First-principles data

UCo2Ni2In [P-4m2] / DFT-LDA / electronic density of states near the Fermi level (within about 0.4 eV) 1.299 states/eV per atom
Pb2FeH6 [Fm-3m] / PBEsol+DMFT / largest long-lived d-shell local moment in the paramagnetic state 0.010 μB / max. instantaneous d moment 1.452 μB
Sn2Ge3SSe4 [R3m] / MACE-MPA-0 (machine-learned potential) / softest optical mode frequency at q = 0 (negative if unstable) 33.59 cm^-1
NaCaTlGe [F-43m] / DFT (PBEsol) / mean atomic volume 24.4 Å^3/atom